Compound & Symmetry & System & Functional & Electron affinity [eV] \\
\hline
(11-20)-oriented RbAgF2 surface & No. 166 & film thickness 12.3 Å & HSEsol+SOC & 1.85 \\
SiSbTe3 & No. 148 & ultrathin sheet, N = 2 layers & r²SCAN+rVV10 & 3.90 \\
(11-20)-oriented CsLaTe2 surface & No. 160 & film thickness 7.0 Å & r2SCAN meta-GGA & 2.49 \\
(001)-oriented Tl2TiCl2Br4 surface & No. 12 & film thickness 11.7 Å & vdW-DF2 & 5.32 \\
Ca2SCl2 & No. 166 & ultrathin sheet, 1 monolayer & rev-vdW-DF2 & 3.57 \\
(100)-oriented Mg2ZnO3 surface & No. 36 & film thickness 9.8 Å & HSEsol & 2.46 \\
InAl3P2Sb2 & R3m & (11-20) surface, 8.4 Å film & N12-SX & 3.77 \\
CdPSe2S & C2/m & sheet, 2 layers & TM & 4.08 \\
(100)-oriented GaAl4N5 surface & No. 82 & film thickness 10.4 Å & r2SCAN meta-GGA & 4.83 \\
(100)-oriented Cd2HgS2Te surface & No. 119 & film thickness 6.5 Å & DFT (PBEsol) & 4.35 \\
(100)-oriented YAgS2 surface & No. 5 & film thickness 6.6 Å & HISS & 3.22 \\
(100)-oriented Rb5H3Cl2 surface & No. 12 & film thickness 18.7 Å & HSE03 & 0.70 \\
(100)-oriented Cd3Hg2Te5 surface & No. 44 & film thickness 6.9 Å & r2SCAN meta-GGA & 3.82 \\
(110)-oriented AgP3O8 surface & No. 12 & film thickness 4.1 Å & r²SCAN+D3(BJ)-ATM & 3.40 \\
InGa3N2As2 & Cm & (010) surface, 3.6 Å film & r²SCAN+D3(BJ) & 3.33 \\
YGaI4 & No. 12 & ultrathin sheet, N = 2 layers & HSE06 hybrid DFT & 3.67 \\